First-principles data

MACE-MPA-0 (machine-learned potential) run on CoAuIn in P3m1, (11-20) surface, 6.7 Å film finished: surface energy γ = 0.72 J/m²
r2SCAN+SOC run on (110) intermetallic Lu₅Ir₂ surface in C2/c, 11.6 Å film finished: surface energy γ = 1.40 J/m²
PET-OMat-S (machine-learned potential) run on Rh4Co in R-3m, (11-20) surface, 7.9 Å film finished: surface energy γ = 2.29 J/m²
vdW-DF2 run on (001) intermetallic Pt₃AgCu₈ surface in C2/m, 12.8 Å film (remark: doubtful: it includes the strain energy of another functional's geometry) finished: surface energy γ = 0.87 J/m²
MACE-MPA-0 (machine-learned potential) run on (110) RbKBrI surface in P4/mmm, 10.4 Å film finished: surface energy γ = 0.09 J/m²
r²SCAN run on (001) Au₂GeBi₂ surface in P-1, 9.0 Å film (remark: doubtful: it includes the strain energy of another functional's geometry) finished: surface energy γ = 0.42 J/m²
HSE06 run on (101) K₃OBr surface in P4/mbm, 10.6 Å film finished: surface energy γ = 0.31 J/m²
r²SCAN run on Hf4RuRh3 in I4/mmm, (100) surface, 6.8 Å film finished: surface energy γ = 1.82 J/m²
r²SCAN run on (001) intermetallic Y₂Al surface in Pnma, 9.4 Å film (remark: doubtful: it includes the strain energy of another functional's geometry) finished: surface energy γ = 1.32 J/m²
PBEsol run on (100) Ga₂AlP₂Sb surface in Imm2, 8.0 Å film finished: surface energy γ = 0.70 J/m²
r²SCAN run on (010) intermetallic Rh₅Sn surface in Cmmm, 5.8 Å film finished: surface energy γ = 2.60 J/m²
r2SCAN+D4 run on In5N3As2 in R-3m, (11-20) surface, 5.2 Å film (remark: doubtful: it includes the strain energy of another functional's geometry) finished: surface energy γ = 0.89 J/m²
LDA run on (100) SnGe₇C₂ surface in I-4m2, 5.6 Å film (remark: doubtful: it includes the strain energy of another functional's geometry) finished: surface energy γ = 1.00 J/m²
r²SCAN run on PbSnSe₂ (lead tin selenide) in R-3m, (11-20) face, 10.6 Å film finished: surface energy γ = 0.42 J/m²
r²SCAN run on Sr₃PdP₄ (strontium palladium phosphide) in Immm, (010) face, 13.6 Å film finished: surface energy γ = 0.91 J/m²
r2SCAN+SOC run on (110) intermetallic W₅Mo surface in C2/m, 9.0 Å film (remark: doubtful: it includes the strain energy of another functional's geometry) finished: surface energy γ = 4.00 J/m²